Simulation summary

Ru(dmbd)(CO)₃/H₂ thermal ALD process for Ru on Ru(101̄1), doses: 10 Pa for 2 s then 100 Pa for 10 s, with 5 s purges, dmbd: 2,3-dimethylbutadiene by a mean-field microkinetic model on optB88-vdW//rev-vdW-DF2 (worse than guessing on published processes) (remark: this model missed its lab check; the precursor already loosens a ligand as it lands; the model has no sink for the precursor's carbon, so any that stays limits growth; self-limited growth, with solid C favoured) -> net GPC (Ru, 300 °C) 0.50 atoms/nm², net GPC (Ru, 400 °C) 0.69 atoms/nm²